Task: estimate the HSE06 result for the CaIrSn (10-10) surface (P-62m) (6.2 Å thin film) (remark: doubtful).
Answer: work function Φ 3.1 eV

Q: What does r2SCAN give for the (110) surface of Y4AgIn (P4/mmm) (10.0 Å film)?
A: The work function Φ is 3.1 eV.

Task: estimate the r2SCAN result for the Fe₃Si (0001) surface (P6₃/mmc) (8.1 Å thin film) (remark: doubtful).
Answer: work function Φ 4.8 eV

Q: What does PBEsol give for the Ag₃Te (100) surface (I4/mmm) (10.7 Å thin film)?
A: The work function Φ is 4.4 eV.